Formula  Case  Functional  Remark  Maximum depth d_max of Ar below the topmost host atom (negative above it) [Å]  Maximum kinetic energy of any recoiling slab atom [eV]
GaN(0001), with three Cl for every four top Ga atoms  one impact of a neutral 35 eV Ar atom, incident along the normal, on a line that passes 1.42 Å from Cl 1.8 Å above the top and 0.16 Å from Ga 0.1 Å below the top, slab at 0 K  PBEsol molecular dynamics  not checked against measurements; one trajectory, not a mean  -0.92  7.73